First-principles data

We ran DFT (r2SCAN) on an additional germanium atom in the amorphous TiO₂ matrix (charge +2, Fermi level at mid-gap, mean over cells' lowest sites) (remark: not checked against measurements; a learned potential made the glass) and found that its E_sol (ref. bulk Ge) is -1.54 eV and its E_sol (ref. free Ge atom) is -5.42 eV.

We ran rev-vdW-DF2//r2SCAN+rVV10 on SiF₄ precursor or reactant on an unpassivated β-Si₃N₄(0001) surface (coverage 0.67 per nm², intact) (remark: not checked against measurements; partly dissociated, with a bond stretched by over 18%; the surface is metastable, as it has a lower form; at best metastable, as a reacted form is lower in r2SCAN+rVV10) and found that its adsorbate binding energy E_b (more negative = stronger binding) is -0.65 eV.

When (CH₃)₂NNH₂(ads) → CH₃N(CH₂)NH₂(ads) + H(ads) on Ru(0001) at a C₂H₅ precoverage of 4.9 nm⁻² (1.02 nm² cell) is calculated with harmonic transition-state theory on r2SCAN+rVV10//rev-vdW-DF2 (remark: the same calculation in rev-vdW-DF2 missed its lab check on clean surfaces' barriers; the layer has a lower arrangement that the search missed; the search may have missed a lower arrangement of the layer; any barrier to entering the layer is left out; may be too fast, as any rise to the separated fragments isn't counted), the log10 of the unblocked reaction probability per gas-surface encounter at 300 °C (no blocking by the layer) is -2.0.

We ran DFT (PBEsol) on Mg_4 on a bare (110)-oriented rutile TiO₂ substrate (lowest form found, unreacted with the surface) (remark: the same calculation in r2SCAN+rVV10 missed its lab check; the program warned about an electronic state; depends on the slab's thickness) and found that its adatom detachment energy (one atom, final state an isolated adatom) is -0.40 eV.

We ran r2SCAN + T-matrix on the O vacancy in GaInZnO₄ (No. 160) (ordered model, (1 Zn + 3 In)-coordinated O site, neutral) (remark: not checked against measurements; the real, disordered material conducts heat much less well; a lower structure may have been missed; this charge state may not be the stable one) and found that its lowest-lying phonon scattering resonance frequency, phase-shift derived, sharp or broad is 1.7 THz.

When an MFM capacitor at 0 V (ferroelectric: Pca21 Hf₀.₅Zr₀.₅O₂ (111), both electrodes: Ir (111)) (6 cation planes thick, ordered alloy, fcc Ir strained to fit the film, abrupt single-domain model, polarization counted from cubic fluorite, polarized from bottom to top, with one O vacancy just above cation plane 5 from the bottom (by its place in the cubic fluorite), on a site that is fourfold in the bulk, one per 45 Å², neutral cell, planes counted from the interface that the polarization points away from) is calculated with r2SCAN+rVV10 (remark: not checked against measurements), the band shift ΔE in cation layer 1 (defective minus pristine, Fermi levels aligned) is -0.12 eV, the band shift ΔE in cation layer 2 (defective minus pristine, Fermi levels aligned) is -0.29 eV, the band shift ΔE in cation layer 3 (defective minus pristine, Fermi levels aligned) is -0.53 eV, the band shift ΔE in cation layer 4 (defective minus pristine, Fermi levels aligned) is -0.79 eV, the band shift ΔE in cation layer 5 (defective minus pristine, Fermi levels aligned) is -0.62 eV and the band shift ΔE in cation layer 6 (defective minus pristine, Fermi levels aligned) is -0.30 eV.

We ran DFT (r2SCAN) on SiC (No. 186) (wurtzite structure, in shear on (10-10) along [-12-10], other stresses relaxed) and found that its deformation energy (1.4% strain in shear) is 1.4 meV/atom, its deformation energy (3.5% strain in shear) is 8.4 meV/atom, its deformation energy (7% strain in shear) is 33.5 meV/atom, its deformation energy (10.5% strain in shear) is 74.5 meV/atom, its deformation energy (14% strain in shear) is 129.8 meV/atom and its deformation energy (17.5% strain in shear) is 198.0 meV/atom.

We ran HSE06 (relaxed in HSE06) on O interstitial in amorphous In-Zn-O (In:Zn = 5:1) (remark: a learned potential made the glass; not checked against measurements, and a related check on crystals missed) and found that its std. dev. of the charge-state transition level ε(0/-2) over sites is 0.14 eV, its std. dev. of the charge-state transition level ε(0/-1) over sites is 0.30 eV, its std. dev. of the charge-state transition level ε(-1/-2) over sites is 0.24 eV and its standard deviation over sites of the (-1/-2) transition level above the valence band maximum is 0.25 eV.

When an O atom (bonded to 3 In and 1 Zn; 2.88 Å from the defect) at an O vacancy holding one H (charge +1; as H on metal; the missing O was bonded to 3 In and 1 Zn; nearest metals In at 2.2 Å, In at 2.3 Å, Zn at 2.7 Å, In at 2.7 Å and Zn at 3.6 Å) in a-In–Ga–Zn–O with cation ratio In:Ga:Zn = 10:1:1 is calculated with DFT (r2SCAN) (remark: such values missed their lab check; a learned potential made the glass), the ¹⁷O quadrupolar coupling constant C_Q is 3.03 MHz and the electric field gradient asymmetry parameter is 0.87.

When As on Zn's site in Zn2SnO4 (P4122) (on the 4a site with 6 O neighbours at a mean 2.13 Å) is calculated with DFT (r2SCAN), the Bader charge of the As atom in charge state +3 is 2.81 e and the Bader charge of the As atom in charge state +1 is 1.73 e.

We ran r2SCAN+rVV10 on a free-standing (100) film of 6 cation layers cut from polar orthorhombic (Pca21) Hf0.5Zr0.5O2 (polar axis c, Hf and Zr in alternate planes, 1×2 cell, bare, doped with 1 Ta for Hf and 1 N for O per 51 Å² cell, dopants in the outermost cation layer at the face with the lower vacuum level before doping) (remark: not checked against measurements; the doped film is only metastable) and found that its Ta incorporation energy (source: monoclinic TaON, sink: monoclinic HfO₂) is -0.173 eV per Ta and its vacuum-level step of the doped film minus that of the undoped film (each as the originally higher-level face minus the other) is 0.25 eV.

We ran hybrid DFT (HSE06) on interstitial-type Ga defect near the boundary of non-crystalline Al₂O₃ on non-crystalline InGaZn₄O₇ (6.7 Å into the amorphous InGaZn4O7 from interface 2, bonded to 5 O at charge +3) (remark: one site in one model; the defect moves or rebonds away from this site) and found that its spin-only total magnetic moment of the supercell, charge state +3 is 0.00 μB, its distance from the Ga atom to its nearest bonded neighbor, O, in the +3 charge state is 1.856 Å and its IAO charge on the gallium atom (q = +3) is 0.97 e.